* Co₃Rh₂NiAl₆ (space group Immm): DFT-PBEsol energy of mixing from Rh5NiAl6 and Co5NiAl6 in the Immm structure 17.08 meV/atom
* Co₂Rh₃NiAl₆ (space group Immm): HISS (remark: doubtful: the cells may be in different spin or electronic states, so their differences needn't come from the stated change) energy of mixing from Rh5NiAl6 and Co5NiAl6 in the Immm structure 81.08 meV/atom